DFT results

[r2SCAN] Sr11Ge4N6 [No. 125]: electronic permittivity by r2SCAN = 10.80
[r2SCAN] Ca2Mg2Zn4As2Te3Se2 [No. 160]: electronic permittivity by r2SCAN = 7.89
[r2SCAN] Cs2Rb2PdTe2Cl2 [Cmcm]: electronic permittivity by r2SCAN = 4.98
[r2SCAN] Be2Sn3Se3S3Cl4 [No. 2]: electronic permittivity by r2SCAN = 4.17